- CoPtNi2Al4 (I4/mmm, No. 139): r2SCAN+rVV10 (remark: doubtful: it includes the strain energy of another functional's geometry) enthalpy of formation -0.72 eV per atom
- MgVAsO6 (Cm, No. 8), +1.5% uniaxial strain along [001]: r2SCAN meta-GGA maximum distance from As to its first-shell neighbors 1.864 Å, mean transverse normal strain -0.514 %